Computed values

TASK on r²SCAN+rVV10 geometries gives HfS2 (P-3m1) with Re replacing 11.1% of the Hf atoms, i.e. 1.7×10²¹ Re atoms per cm³ (ordered uncharged dopants in a bulk layered crystal, r2SCAN+rVV10-optimized lattice of the undoped material, spin-orbit effects ignored) (remark: not checked against measurements) a dopant-induced energy shift of the lowest level arising from conduction-band-edge splitting in the majority-spin channel of -2.306 eV, a spectral weight of the lowest majority-spin level of the split conduction band minimum of 8 %, a shift ΔE of the second-lowest CBM-derived majority-spin level upon doping of -2.248 eV, a majority-spin weight of the second-lowest level split from the CBM of 9 %, a majority-spin shift of the third-lowest conduction-band-edge sublevel upon doping of 0.194 eV and a spectral weight of level 3 (third-lowest in energy) of the split conduction band edge, majority spin of 76 %.
DFT-HSE06 predicts that an Al–N defect pair (Al_Y–N_O) in cubic Y2O3 in Ia-3, #206 (charge 0, spin 1/2, on the Y site with 6 O at a mean 2.28 Å, about C1 symmetry, nucleus: Al with 3 O at 1.84 to 1.88 Å and 1 N at 1.95 Å, part of the defect, 1.95 Å from the atom with the most spin) has an aluminum-27 nuclear quadrupole coupling eQV_zz/h of -5.63 MHz, a nuclear quadrupole coupling asymmetry η of 0.30, a spin density integrated over the atom's Voronoi cell of -0.005 electrons, an atomic s spin population ρ_s (PAW sphere) of -0.004 electrons, an atomic p spin population ρ_p (PAW sphere) of -0.004 electrons and an integrated d spin density inside the atomic PAW sphere of 0.001 electrons.
LAK on r²SCAN+rVV10 geometries gives MoS2 (2H polytype, P63/mmc) containing 7.7×10²⁰ Cl atoms per cm³ on 2.08% of its S lattice sites (bulk, supercell with neutral dopants, fixed undoped r2SCAN+rVV10 lattice, Wyckoff site symmetry m, spin-orbit coupling omitted) (remark: not checked against measurements; another form is close in energy, and other methods may prefer it) an energy of the conduction valley at K relative to the band edge in the undoped host of 0.039 eV and a doping-induced change in the energy of the K electron valley above the conduction band edge of 0.046 eV.
optB88-vdW//rev-vdW-DF2 gives CH3CH2O on Ru(0001) with 1.3 hfac nm⁻² preadsorbed (1.59 nm² cell, hfac: hexafluoroacetylacetonate) (remark: the same calculation in rev-vdW-DF2 missed its lab check on clean surfaces) an E_f [CH4(g)/H2O(g)/H2(g) reference] of 0.37 eV.
PBEsol ΔSCF on r²SCAN+rVV10 geometries gives an N atom (bonded to 2 C, and to Hf of the surface) of intact adsorbed pyridine on hydroxylated m-HfO2(001) at a bridging OH coverage of 7.6 nm⁻² (surface concentration Γ = 0.95 nm⁻²) (remark: not checked against measurements) a N 1s core-level shift vs. N bonded to 2 C in gas-phase pyridine of 0.29 eV.
CCSD(T)//ωB97X-D3(BJ) predicts that the homogeneous gas-phase protolytic reaction between SiHCl2OH and H2O producing SiHCl(OH)2 and HCl has an enthalpy of reaction at 298 K of -17.4 kJ mol⁻¹.
r²SCAN with semicore states predicts that an O atom (bonded to 2 Ga and 1 Zn at 1.83 to 1.98 Å) in a-GaZnO (Ga:Zn = 2:1) (melt-quench model no. 6, without defects) (remark: such values missed their lab check; a learned potential made the glass) has a ¹⁷O C_Q of 6.42 MHz.
DFT-r2SCAN predicts that wurtzite Zn0.67Mg0.33O with Sc on 4.17% of the cation sites and compensating vacancies on 2.08% of the cation sites (stress-free, one quasi-random Zn29Mg16Sc2O48 cell, uniform polarization reversal through the layered hexagonal structure) (remark: not checked against measurements) has a ferroelectric switching energy barrier of 31.9 meV per formula unit and an energy of the switched state referenced to the as-built state, dopants staying on the same sites of -0.2 meV per formula unit.
PW6B95-D3(BJ)//ωB97X-D3(BJ) predicts that the gas-phase oxidative addition Ru(Me-amd)2(CO) + CH3OH → RuH(Me-amd)2(CH3O)(CO) (Me-amd: N,N'-dimethylacetamidinate) (remark: the same calculation in ωB97M-V missed its lab check on activation energies; part of the path wasn't followed, so the barrier may be higher) has an activation enthalpy ΔH‡ at 298 K for the singlet pathway from isolated reactants of 78.3 kJ mol⁻¹.
r²SCAN+rVV10 gives a shorted capacitor of tetragonal (P4mm) BaTiO3 (001) on SrO-ended SrRuO3(001) and under Pt(001) (17 cation planes thick, ending in TiO2, cubic perovskite SrRuO3 and fcc Pt strained to fit the film, abrupt single-domain model, polarized away from the top interface, at the interface that the polarization points toward) (remark: not checked against measurements) an interfacial separation (outermost film cations to first electrode plane) of 1.88 Å, an interface-plane rumpling on the electrode side of 0.12 Å, a net Bader charge on the half of the electrode adjacent to the interface of 0.60 e/nm², a ⟨q_Bader⟩ of the film's outermost O atoms of -1.32 e and a maximum height of the film's O atoms above its outermost cation plane of -0.10 Å.
harmonic transition-state theory on r²SCAN+rVV10//rev-vdW-DF2 gives surface decomposition of HCO* to CH* + O* on the Al termination of NiAl(100) (remark: the same calculation in rev-vdW-DF2 missed its lab check on barriers) a base-10 logarithm of the forward reaction rate constant in s⁻¹ at 200 °C of 8.7, a base-10 logarithm of the forward reaction rate constant in s⁻¹ at 300 °C of 9.5, a base-10 logarithm of the forward reaction rate constant in s⁻¹ at 400 °C of 10.1 and a log10 of the backward rate constant in site⁻¹ s⁻¹ at 300 °C and unit coverages of -0.6.
DFT-r2SCAN gives a Ge dopant on a P site (Ge_P) in InAl3P4 in P-43m, #215 (ordered phase of the alloy) (remark: the spin is unsure) a number of unpaired spins in charge state 0 of 1, a number of unpaired spins in charge state -1 of 0.0 and a local magnetic moment on the Ge atom in charge state 0, within its PAW sphere of 0.21 Bohr magnetons.
LAK on r²SCAN geometries gives a Ga atom (bonded to 4 O at 1.80 to 1.92 Å) in a-GaZnO (Ga:Zn = 1:1) (melt-quench model no. 6, without defects) (remark: such values missed their lab check; a learned potential made the glass) a ⁷¹Ga quadrupolar coupling constant C_Q of -14.2 MHz.
r²SCAN+rVV10 gives one N2 molecule in As2Se3 glass (lowest-energy interstitial site of one cell, centre 2.76 Å from the nearest pristine host atom, shortest contact with the host N···Se 3.13 Å, static configuration) (remark: a learned potential made the glass) a highest harmonic frequency of the guest (host atoms fixed) of 2440 cm^-1, a 2nd highest harmonic frequency from the guest-only partial Hessian of 180 cm^-1, a 3rd highest harmonic eigenfrequency of the guest with the glass immobilised of 160 cm^-1, an ω_harm of the guest (4th highest mode, fixed host) of 130 cm^-1, an ω_harm of the guest (5th highest mode, fixed host) of 110 cm^-1 and an ω_harm of the guest (6th highest mode, fixed host) of 90 cm^-1.
DFT-r2SCAN gives H at the Au Σ11 (113) symmetric tilt GB with [1-10] tilt axis (fcc) (1 solute atom per 0.71 nm²) (remark: not checked against measurements) an interstitial-solute surface segregation energy, bulk Au reference, as-cleaved solute position (negative for favorable segregation) of -0.74 eV.
DFT-PBEsol predicts that the band of the rock of CH3 bonded to C (mixed with the twist of CH2 bonded to C and S; the higher in wavenumber of 2 such; one mode per cell) at the reacting site after the step EtSH → SEt* + H* (EtSH dissociates at a bond to H) on W(110) with no preadsorbed species (in-plane cell area of 1.1 nm²) (remark: not checked against measurements; the product may have lower forms) has an IR band intensity per simulation cell (electric field along the surface normal) of 0.3 km/mol.
rev-vdW-DF2 gives SiH2I2 adsorbed on Si-terminated MnP-type RhSi(011) (axes b < a < c) precovered with 4.4 CH2CHCH2 per nm² (1.58 nm² cell) a d_max(I-Si) within the adsorbate of 2.46 Å and a silicon–hydrogen bond length in the adsorbate of 1.49 Å.
RPBE//rev-vdW-DF2 gives the reaction CCHCHCHCO* → CCHCHCHC* + O* on Rh(100) (remark: not checked against measurements) a reaction energy with each species adsorbed separately of 0.01 eV.
r²SCAN+rVV10 gives NH2 adsorbed on bare GaP(110) (coverage 0.80 per nm², intact) (remark: this method missed its lab check) an adsorption energy (negative if bound) of -1.76 eV.
r²SCAN+rVV10 gives a free-standing (111) film of 6 cation layers cut from cubic (fluorite, Fm-3m) CeO2 (1×2 cell, bare, doped with 1 Zr for Ce per 102 Å² cell, dopants in the second cation layer) (remark: this method missed its lab check) a segregation energy from the film's middle (negative if favorable) of -0.031 eV per Zr.
binary-encounter-Bethe (BEB) theory on G0W0 levels//ωB97X-D3(BJ) predicts that gaseous IrOF4 (name: tetrafluorooxoiridium) (remark: not checked against measurements) has a total cross section for ionization by electron impact at 12 eV of 0.00164 Å², a total cross section for ionization by electron impact at 15 eV of 0.213 Å², a total cross section for ionization by electron impact at 20 eV of 1.68 Å², a total cross section for ionization by electron impact at 30 eV of 5.00 Å², a total cross section for ionization by electron impact at 50 eV of 8.57 Å² and a total cross section for ionization by electron impact at 70 eV of 10.1 Å².
dielectric-dependent range-separated hybrid r²SCAN predicts that the Ni adatom on freestanding monolayer buckled arsenene has a stable charge state at midgap Fermi level of 0.00 e, a highest accessible stable charge state q of 1 e and a q_min (stable charge states) of -1 e.
r²SCAN+rVV10 predicts that the reaction O(g) → O(surface) on Ge(110) with 1 ML on-top H (one per top Ge) and 8.8 O/nm² adsorbed (surface area of 1.36 nm² per cell) (remark: this method missed its lab check on metals) has an average reaction energy from zero to this coverage of -5.58 eV.
harmonic transition-state theory on rev-vdW-DF2 gives the reaction Ni(CH2CHCH2)2* → Ni(CH2CHCH2)* + CH2CHCH2* on Si-terminated NiSi2(111) precovered with 15.6 Ni per nm² (1.15 nm² cell) (remark: this method missed its lab check on clean surfaces' barriers; an earlier saddle may be higher) a log10 of the backward rate constant in site⁻¹ s⁻¹ at 300 °C and unit coverages of 11.1 and a common logarithm of the reaction probability per molecule striking the surface from the gas at 300 °C of 0.0.